Calculated properties

compound, space group, method, result
Na₅Zr₂F₁₃, "C2/m, no. 12", r2SCAN, electronic dielectric constant 2.05; lowest optical phonon frequency 49 cm^-1; frequency of the highest optical mode at the Γ point (LO–TO splitting included) 599 cm^-1; inverse effective dielectric constant (1/ε∞ − 1/ε_0) 0.337
Ta₃O₇F, "P2/c, no. 13", r2SCAN, electronic dielectric constant 5.02